Interstitial O in wurtzite AlN in P63mc (charge +1, 1 unpaired electron, no free-carrier scattering, averaged over directions) was studied in HSE06 (partly with r²SCAN force constants) + T-matrix and Boltzmann transport (remark: the same calculation in r2SCAN missed its lab check on dopants that give free carriers; the defect's scattering is probably a little low; leaves out scattering by the defect's spin or reorientation), where its κ_lat(300 K) at a defect concentration of 1×10¹⁷ cm⁻³ equals 340 W/(m·K), its κ_ph (T = 300 K, n_def = 1 × 10¹⁸ cm⁻³) equals 335 W/(m·K), its lattice thermal conductivity κ_l (300 K, 1e19 defects/cm³) equals 298 W/(m·K), its lattice contribution to the thermal conductivity at room temperature with 1 × 10²⁰ defects per cm³ equals 186 W/(m·K) and its phonon heat conductivity for 1 × 10²¹ defects per cubic centimeter at room temperature equals 77.6 W/(m·K).
Pd_Si in beta-SiC (defect charge +2, concentration 1e20 cm⁻³, carrier-phonon scattering not included) was studied in PBEsol (partly with r²SCAN force constants) + T-matrix and Boltzmann transport (remark: the same calculation in r2SCAN missed its lab check on dopants that give free carriers; the defect's scattering is probably a little low; may not be converged in the phonon mesh; from a small supercell, whose images affect the defect strongly), where its lattice thermal conductivity at room temperature with defect scattering from force-constant changes only equals 288 W/(m·K).
Ge_Ga in β-Ga₂O₃ in C2/m (tetrahedral Ga position, defect charge +1, defect conc. 1E20/cm³, carrier–phonon scattering omitted, directional avg.) was studied in HSE06 (partly with r²SCAN force constants) + T-matrix and Boltzmann transport (remark: the same calculation in r2SCAN missed its lab check on dopants that give free carriers; the defect's scattering is probably a little low), where its lattice thermal conductivity (T = 300 K, boundary mean free path Λ_b = 20 nm) equals 5.47 W/(m·K), its lattice thermal conductivity (T = 300 K, boundary mean free path Λ_b = 100 nm) equals 8.75 W/(m·K) and its lattice thermal conductivity (T = 300 K, boundary mean free path Λ_b = 1000 nm) equals 13.1 W/(m·K).
Se_C in C in Fd3̄m (defect charge +2, concentration 1e20 cm⁻³, carrier-phonon scattering not included) was studied in PBEsol (partly with r²SCAN force constants) + T-matrix and Boltzmann transport (remark: the same calculation in r2SCAN missed its lab check on dopants that give free carriers; from a small supercell, whose images affect the defect strongly), where its lattice thermal conductivity (T = 300 K, boundary mean free path Λ_b = 20 nm) equals 65.0 W/(m·K), its lattice thermal conductivity (T = 300 K, boundary mean free path Λ_b = 100 nm) equals 176 W/(m·K) and its lattice thermal conductivity (T = 300 K, boundary mean free path Λ_b = 1000 nm) equals 330 W/(m·K).